1. SnBa2S3F2 (Pnma, No. 62): r2SCAN ε_s 10